At the OFR2 level, Lu5Rh3 (P63/mcm) shows a density of states within about 0.4 eV of the Fermi level of 0.677 states/eV per atom.
According to DFT-HSE06, a neutral Pt vacancy in IrPtCuAl (F-43m) (32-atom cell) has a density of states within about 0.4 eV of the Fermi level of 0.273 states/eV per atom.
According to HSE12s, an Au substitutional on Pt in a sheet of PtPdTe3S (on 1 of 4 sublattice sites) has a density of states within about 0.4 eV of the Fermi level of 0.333 states/eV per atom.
At the DFT-PBEsol level, the (100) facet of Sc4FeRh3 (I4/mmm) (11.2 Å thick film) shows a surface energy of 2.0 J/m2.
At the PET-OMAD-S (machine-learned potential) level, RbSrCl2Br (P4/mbm) shows an elastic constant C44 of 7.02 GPa, a Poisson's ratio (Hill average) of 0.301, a longitudinal speed of sound in a polycrystal of 3.253 km/s, a transverse speed of sound in a polycrystal of 1.734 km/s and an elastic Debye temperature of 177.5 K.
At the DFT (LDA) level, a neutral K vacancy in TlSe-type KInS2 (relative to the pure elements, supercell of 32 atoms) (remark: doubtful: it includes the strain energy of another functional's geometry) shows a defect formation energy of 3.7 eV.
According to DFT-PBEsol, a Bi substitutional on Pb in PbClBr (Pnma) (on 1 of 8 sublattice sites) (remark: doubtful: it relaxed to a cell whose proportions differ from the given one's by over 8%) has a substitution energy of 2.0 eV.
At the mBEEF level, Sc4ZrNi2Bi (Fmmm) shows a density of states within about 0.4 eV of the Fermi level of 0.993 states/eV per atom.
At the DFT-PBEsol level, CoIr2Cu3Al3 (Fmm2) shows a volume of 13 Å³/atom.
According to DFT (LDA), a neutral S antisite on the Pb site (site 1 of 2) in Pb3SnS4 (Amm2) (relative to the pure elements, supercell of 24 atoms) (remark: doubtful: it includes the strain energy of another functional's geometry) has a defect formation energy of 2.5 eV.
According to DFT-r2SCAN, a neutral Au vacancy in BaAuCu (P-6m2) (relative to the pure elements, supercell of 24 atoms) has a defect formation energy of 1.7 eV.
At the DD-r²SCANH level, Si4C (C2) shows a computed widest gap near the Fermi level of 1.112 eV and a computed gap between filled and empty levels of 1.112 eV. Experiment gives Si0.8C0.2 (alloy, amorphous) a band gap of 2.0 eV (film, plasma-deposited from SiH4 and C2H4).
At the DFT-HSE06 level, the neutral O self-interstitial in AlSeO4F (P-1) (relative to the pure elements, supercell of 28 atoms) shows a defect formation energy of 2.7 eV.
According to DFT-PBEsol, Mg4AuSn (R-3m) has a density of states within about 0.4 eV of the Fermi level of 0.376 states/eV per atom.
At the PBE0-1/3 level, a neutral Se antisite on the S site (site 3 of 7) in HfZr3S7Se (P3m1) (36-atom supercell) shows a computed widest gap near the Fermi level of 2.477 eV and a computed gap between filled and empty levels of 2.477 eV.
At the DFT-HSE06 level, the (001) facet of Pb5Sn2Se7 (C2/m) (9.5 Å thick film) shows a computed band gap of 1.0 eV.
According to DFT-PBEsol, the (110) surface of Ti4MnIr (P4/mmm) (8.5 Å film) has a density of states within about 0.2 eV of the Fermi level of 0.966 states/eV per atom and a largest spin moment on one atom of 0.000 μB.
According to DFT-r2SCAN, La4Y2C3Se3 (C2/m) has a shear modulus (Hill average) of 50.85 GPa, a Young's modulus (Hill average) of 127.7 GPa, a Poisson's ratio (Hill average) of 0.255, a longitudinal speed of sound in a polycrystal of 5.093 km/s, a transverse speed of sound in a polycrystal of 2.920 km/s and an elastic Debye temperature of 337.9 K.
At the DFT-HSE06 level, Bi substituting for Te (next to 3 Sc) in Sc2GeSb2Te7 (P-3m1) (1 in 21) (remark: doubtful) shows a computed widest gap near the Fermi level of 0.464 eV, a net spin moment of the cell of 0.021 μB and a largest spin moment on one atom of 0.004 μB.
According to DFT (LDA), a Hf substitutional on Y in KYSiS4 (P2_1) (on 1 of 4 sublattice sites) (remark: doubtful: it includes the strain energy of another functional's geometry) has a substitution energy of 2.5 eV.
According to HSE06+D3(BJ), a 2D sheet of IrSnS4 (P2/m) (number of layers: 2) has an ionization energy of 6.3 eV.
According to MACE-MPA-0 (machine-learned potential), the (010) facet of In3SbS6 (P2_1/m) (3.8 Å thick film) has a surface energy of 0.2 J/m2.
According to EV93, a Rb substitutional on Ba in scheelite-type barium tungstate (I4_1/a) (on 1 of 4 sublattice sites) has a net spin moment of the cell of 0.998 μB and a largest spin moment on one atom of 0.084 μB.
According to MVS, the (001) facet of potassium cyanide (Pmmn) (21.1 Å thick film) has a computed smallest direct gap of 5.426 eV.
At the DFT (LDA) level, the (100) facet of Ir3Zn (Imm2) (5.4 Å thick film) (remark: doubtful: it includes the strain energy of another functional's geometry) shows a surface energy of 3.5 J/m2.
According to r²SCAN+D3(BJ), Bi substituting for Se (next to 1 Sn and 2 Ta) in VSn2TaSe8 (P2/m) (1 in 16) has a mean distance from the doped site to its 3 nearest neighbours of 2.855 Å and a change in volume per atom of 5.282 %.
According to DFT-PBEsol, the (110) surface of Cs2SrZn2S4 (C2/m) (11.8 Å film) has an electron affinity of 2.5 eV.
According to DFT-r2SCAN, Ta3V2Mo3 (Immm) has a volume of 16 Å³/atom.
At the DFT-PBEsol level, the (10-10) surface of HfZrSn (P-62m) (13.3 Å film) shows a surface energy of 2.0 J/m2.
At the DFT-PBEsol level, an In substitutional on Sb in A15 V3Sb (Pm-3n) (on 1 of 8 sublattice sites) shows a density of states within about 0.4 eV of the Fermi level of 1.005 states/eV per atom.
At the r²SCAN+D3(BJ)-ATM level, ScZrZn2 (Cmcm) shows an energy of formation of -0.4 eV/atom.
At the N12 level, the (100) facet of YCu4As2 (P4_2/mnm) (11.0 Å thick film) (remark: doubtful: it includes the strain energy of another functional's geometry) shows a surface energy of 1.2 J/m2.